Calculated properties

r2SCAN run on NaMgAlH6 (P4_2nm) finished: distance to the next valence band = 0.00 eV
r2SCAN+rVV10 run on BaAgInTe3 (P2_1/m) finished: distance to the next valence band = 0.22 eV
r2SCAN+rVV10 run on FrTl4Cl5 (Immm) finished: distance to the next valence band = 0.22 eV
r2SCAN run on Ca4GeSi (R-3m) finished: distance to the next valence band = 0.00 eV
r2SCAN+rVV10 run on Li2TlInTe4 (I-4) finished: distance to the next valence band = 0.01 eV
r2SCAN run on Fr2NaAsO4 (P2_1/m) finished: distance to the next valence band = 0.00 eV
r2SCAN+rVV10 run on Rb4AtBr3 (Cmmm) finished: distance to the next valence band = 0.17 eV
r2SCAN+rVV10 run on C8H18N3S3V (P2_1) finished: distance to the next valence band = 0.00 eV